Computed values

Compound & System & Method & Remark & Result \\
\hline
the gas-phase reaction HfCp2Cl2 + SiH(OSiH3)3 → HfHCp2Cl + SiCl(OSiH3)3 & second reactant: a molecular model of a hydride; surface modeled: silica & ωB97X-D3(BJ) & - & entropy change of the reaction at 298 K and 1 bar 20.2 J/(mol K) \\
gas-phase reaction of Sb(N(CH$_3$)$_2$)3 with OH to form Sb(CH$_3$NCH$_2$)(N(CH$_3$)$_2$)2 and H$_2$O & - & ωB97X-D3(BJ) & - & entropy change of the reaction at 298 K and 1 bar 20.1 J/(mol K); ΔZPVE from reactants to products -3.2 kJ/mol \\
gas-phase ligand exchange Pt(acac)2 + SiH(CH3)3 → PtH(acac) + Si(CH3)3(OC(CH3)(CHC(CH3)(O))) & acac: acetylacetonate & ωB97X-D3(BJ) & - & entropy change of the reaction at 298 K and 1 bar 76.3 J/(mol K); ΔZPVE from reactants to products -8.3 kJ/mol \\
gas-phase proton-transfer reaction Ni(CH$_3$O)Cl + CH$_3$OH → Ni(CH$_3$O)$_2$ + HCl & - & ωB97X-D3(BJ) & - & entropy change of the reaction at 298 K and 1 bar -22.5 J/(mol K); ΔZPVE from reactants to products -11.0 kJ/mol \\
protolytic elimination of HCl from W(OH)2Cl4 + H2O to form W(OH)3Cl3 in the gas phase & - & ωB97X-D3(BJ) & - & entropy change of the reaction at 298 K and 1 bar -0.9 J/(mol K); ΔZPVE from reactants to products -5.9 kJ/mol \\
gas-phase reaction Al(CH3CH(CH3)O)(CH3)2 + SiF(OSiH3)3 → Al(CH3CH(CH3)O)(CH3)F + Si(CH3)(OSiH3)3 & second reactant: a molecular model of a fluoride; surface modeled: silica & ωB97X-D3(BJ) & - & entropy change of the reaction at 298 K and 1 bar -26.8 J/(mol K); ΔZPVE from reactants to products 4.2 kJ/mol \\
bimolecular gas-phase exchange ScH$_2$Cl + BH$_3$ → ScH$_3$ + BH$_2$Cl & - & ωB97X-D3(BJ) & - & entropy change of the reaction at 298 K and 1 bar -0.9 J/(mol K); ΔZPVE from reactants to products -4.9 kJ/mol \\
gas-phase reaction of Pt(CH$_3$)$_2$(cod) with GeH$_4$ to give PtH(GeH$_3$)(CH$_3$)$_2$(cod) & cod: 1,5-cyclooctadiene & ωB97X-D3(BJ) & the path may end in a higher isomer of the product & entropy change of the reaction at 298 K and 1 bar -158.6 J/(mol K); ΔZPVE from reactants to products 14.4 kJ/mol \\
the gas-phase oxygen transfer PtCl2(CO)2 + N2O → PtOCl2(CO)2 + N2 & - & ωB97X-D3(BJ) & a species has a lower, rearranged form & entropy change of the reaction at 298 K and 1 bar 28.0 J/(mol K); ΔZPVE from reactants to products -11.8 kJ/mol \\
gas-phase protonolysis of (EtCp)Rh(CO)2 by HCl, giving RhCl(CO)$_2$ and EtCpH & EtCpH: 1-ethylcyclopentadiene & ωB97X-D3(BJ) & - & entropy change of the reaction at 298 K and 1 bar 46.8 J/(mol K); ΔZPVE from reactants to products 8.0 kJ/mol \\
oxidative addition Mo(CH$_2$CHCHCH$_2$)$_2$(g) + SiH$_4$(g) → MoH(CH$_2$CHCHCH$_2$)$_2$(SiH$_3$)(g) & - & ωB97X-D3(BJ) & the bond is only partly broken in the product & entropy change of the reaction at 298 K and 1 bar -174.5 J/(mol K); ΔZPVE from reactants to products 16.3 kJ/mol \\
gas-phase silylation Rh(Me-amd)(CO)2 + SiH4 → Rh(SiH3)(CO)2 + HMe-amd & HMe-amd: N,N'-dimethylacetamidine, Me-amd: N,N'-dimethylacetamidinate & ωB97X-D3(BJ) & - & entropy change of the reaction at 298 K and 1 bar 55.8 J/(mol K); ΔZPVE from reactants to products 8.8 kJ/mol \\
the gas-phase reaction Ti(iPr)(OMe)3 → Ti(OMe)3 + iPr & - & PBE0-D3(BJ) & - & entropy change of the reaction at 298 K and 1 bar 198 J/(mol K) \\
the gas-phase silylation ScCl3 + Si2Cl6 → Sc(SiCl3)Cl2 + SiCl4 & - & ωB97X-D3(BJ) & an atom bridges the metal and another atom in the product & entropy change of the reaction at 298 K and 1 bar 6.9 J/(mol K); ΔZPVE from reactants to products -0.6 kJ/mol \\
the gas-phase abstraction Si(CH3)3(N(CH3)2) + O → Si(CH2)(CH3)2(N(CH3)2) + OH & - & ωB97X-D3(BJ) & - & entropy change of the reaction at 298 K and 1 bar 30.2 J/(mol K); ΔZPVE from reactants to products -13.6 kJ/mol \\
the gas-phase ligand exchange W(CH3)6 + BH3 → WH(CH3)5 + BH2CH3 & - & ωB97X-D3(BJ) & - & entropy change of the reaction at 298 K and 1 bar 39.2 J/(mol K); ΔZPVE from reactants to products 1.4 kJ/mol \\